| Compound | Symmetry | Functional | Result |
|---|---|---|---|
| CdO | P6₃/mmc, No. 194 | r²SCAN | avg. Bader charge (Cd) 1.23 e; avg. Bader charge (O) -1.23 e |
| C₂₆H₂₈Cl₂N₄O₂RuS₂ | C2, No. 5 | r2SCAN+rVV10 shifted to the HSE06 gap | refractive index extrapolated to infinite wavelength 1.93; high-frequency dielectric constant 3.73; refractive index at 589 nm 2.06; birefringence Δn at long wavelengths 0.417; birefringence value (Δn) at λ = 589 nm 0.591; Abbe value 7.0 |
| CsNiIrBr₆ | P312, No. 149 | r2SCAN+U+rVV10 | average electron effective mass 20.00 m0 |
| SiPBr | Pmn2₁, No. 31 | HSE06 | computed minimum direct band gap 2.86 eV; computed band gap including spin-orbit coupling 2.81 eV |